DFT results

| formula | case | functional | remark | result |
|---|---|---|---|---|
| C-substituted cubic BN (F-43m) ([C] = 1.3×10²¹ cm⁻³, 1.56% of B sites) | ordered neutral dopants, r2SCAN lattice parameters of the pristine host, site symmetry 3m, spin-orbit coupling neglected | r2SCAN meta-GGA | not checked against measurements | shift on doping of the lowest level into which the valence band edge splits (minority spin) -0.415 eV; spectral weight of the lowest level into which the valence band edge splits (minority spin) 13 %; shift on doping of the second-lowest level into which the valence band edge splits (minority spin) -0.027 eV; spectral weight of the second-lowest level into which the valence band edge splits (minority spin) 66 %; shift on doping of the third-lowest level into which the valence band edge splits (minority spin) 0.400 eV; spectral weight of the third-lowest level into which the valence band edge splits (minority spin) 19 % |
| InN (hexagonal, P63mc) with 6.25% Te occupancy on the N site (2.0×10²¹ cm⁻³) | periodically doped with neutral impurities, r2SCAN cell parameters from before doping, excluding SOC | LAK on r2SCAN geometries | not checked against measurements | shift on doping of the lowest level into which the valence band edge splits -0.265 eV; spectral weight of the lowest level into which the valence band edge splits 24 %; shift on doping of the second-lowest level into which the valence band edge splits 0.179 eV; spectral weight of the second-lowest level into which the valence band edge splits 60 % |
| Zn2SnO4 (P4122) with Si on 12.5% of the Zn sites (3.1×10²¹ cm⁻³) | periodic array of neutral dopants, site beside 4 O, at the undoped r2SCAN lattice, site symmetry 1, no spin-orbit coupling | HSE06 on r2SCAN geometries | not checked against measurements; the host is distorted throughout the cell | shift on doping of the lowest level into which the valence band edge splits -0.449 eV; spectral weight of the lowest level into which the valence band edge splits 8 %; shift on doping of the second-lowest level into which the valence band edge splits -0.021 eV; spectral weight of the second-lowest level into which the valence band edge splits 19 %; shift on doping of the third-lowest level into which the valence band edge splits 0.190 eV; spectral weight of the third-lowest level into which the valence band edge splits 26 % |
| GaP (space group F-43m) doped with 7.7×10²⁰ cm⁻³ Cd occupying 3.12% of the Ga sublattice | periodically doped with neutral impurities, r2SCAN cell parameters from before doping, excluding SOC | TASK on r2SCAN geometries | not checked against measurements | shift on doping of the lowest level into which the valence band edge splits -0.708 eV; spectral weight of the lowest level into which the valence band edge splits 7 %; shift on doping of the second-lowest level into which the valence band edge splits 0.139 eV; spectral weight of the second-lowest level into which the valence band edge splits 91 % |
| orthorhombic Pmc2₁ MgZnO2 with Ta at 1.3×10²¹ cm⁻³ on 6.25% of Mg sites | ordered alloy, periodic array of neutral dopants, at the undoped r2SCAN lattice, site symmetry 1, no spin-orbit coupling | TASK on r2SCAN geometries | not checked against measurements; another form is close in energy, and other methods may prefer it | shift on doping of the lowest level into which the valence band edge splits -0.188 eV; spectral weight of the lowest level into which the valence band edge splits 21 %; shift on doping of the second-lowest level into which the valence band edge splits 0.040 eV; spectral weight of the second-lowest level into which the valence band edge splits 53 % |
| Fd-3m diamond containing 2.8×10²¹ cm⁻³ of substitutional Ge (1.56% of all C sites) | periodically doped with neutral impurities, r2SCAN cell parameters from before doping, excluding SOC | HSE06 on r2SCAN geometries | not checked against measurements | shift on doping of the lowest level into which the valence band edge splits -1.753 eV; spectral weight of the lowest level into which the valence band edge splits 8 %; shift on doping of the second-lowest level into which the valence band edge splits 0.208 eV; spectral weight of the second-lowest level into which the valence band edge splits 89 % |